Simulation summary

| formula | space group | case | theory | remark | result |
|---|---|---|---|---|---|
| indium bismuth telluride (InBi2Te) | P4/mmm | - | r2SCAN+rVV10 | - | magnetic moment 0.00 μ_B/atom |
| barium strontium iron oxide (BaSrFe4O8) | P-31m | temperature: 300, mass of: Ba, mass: 24.0 | Boltzmann equation in the hybrid HSE06, with Ba's mass set to 24 | without scattering by spins | κL along b at 300 K (BTE, HSE06, one element's mass modified) 1.78 W/(m·K); c-axis lattice thermal conductivity κl at T = 300 K from Boltzmann transport with the HSE06 hybrid functional and a modified mass for one element 1.68 W/(m·K) |
| Li-Cu-Ga compound Li2CuGa | F-43m | - | r2SCAN | - | magnetic moment 0.00 μ_B/atom |
| holmium tungsten carbide (HoWC2) | Pnma | (101) facet | r2SCAN | - | work function 2.71 eV |
| Mo2GaC MAX phase (20-21) | - | - | r2SCAN | - | surface energy 1.86 J/m2 |
| Ba3Si4P6 | P2_1/m | - | r2SCAN | - | magnetic moment 0.00 μ_B/atom |
| half-Heusler HfPdSn | F-43m | - | r2SCAN | - | volumetric mass density 10.60 g cm⁻³; energy relative to competing phases -172 meV per atom; cohesive energy of the solid 5.35 eV/atom |
| Pb3Ti2O7 | I4/mmm | - | r2SCAN | - | magnetic moment 0.00 μ_B/atom |
| SrSnTeO6 | P312 | - | MPB, on r2SCAN with the gap of HSE06 | - | smallest distance between the centers of two waveguides for 532 nm light 1288 nm |
| ordered Hf0.125Zr0.875 | P-6m2 | - | r2SCAN | - | shear modulus G 44 GPa; Young's modulus E 114 GPa |
| CuGa5S8 | P-42m | - | r2SCAN | - | κph,a (300 K, r2SCAN BTE) 10.58 W/(m·K); BTE-calculated b-direction phonon thermal conductivity κph at 300 K in r2SCAN 10.58 W/(m·K); κL,c(300 K) from DFT (r2SCAN) + phonon BTE 7.35 W/(m·K); MFP below which phonons contribute 50% of κ_lat at 300 K (r²SCAN, BTE) 139.3 nm; κL (avg., isotopically pure, 300 K, r2SCAN-BTE) 9.63 W/(m·K); r2SCAN BTE 4ph share of heat-carrying phonon scattering at T = 300 K 9.6 % |
| C40 CrSi2 | P6222 | - | HSE06 | - | magnetic moment 0.00 μ_B/atom |